Within rev-vdW-DF2//r2SCAN+rVV10, HBr adsorbed on Si0.5Ge0.5(100)-(2×1), with one Cl on each dimer atom (coverage 0.82 per nm², intact) (remark: not checked against measurements; one random arrangement of the alloy) is found to have a binding energy to the surface (negative if bound) of -0.14 eV.